Task: estimate the HSE06 hybrid DFT result for a pair made of a substitutional Al impurity at the Hf site and interstitial Cu in m-HfO2.
Answer: binding energy (positive if they attract) (Al_Hf(0) + Cu_i(+3) → Al_Hf–Cu_i(+3)) 1.25 eV, binding energy (positive if they attract) (Al_Hf(0) + Cu_i(+2) → Al_Hf–Cu_i(+2)) 1.63 eV, binding energy (positive if they attract) (Al_Hf(-1) + Cu_i(+2) → Al_Hf–Cu_i(+1)) 1.56 eV, binding energy (positive if they attract) (Al_Hf(-1) + Cu_i(+1) → Al_Hf–Cu_i(0)) 1.14 eV and binding energy (positive if they attract) (Al_Hf(-1) + Cu_i(-1) → Al_Hf–Cu_i(-2)) 0.32 eV